{"formula": "LiCo6P4", "sg": "P-6m2", "case": "+3% biaxial strain in the (10-10) plane", "xc": "PET-OMAD-S (machine-learned potential)", "atomic volume [Å³ per atom]": 11}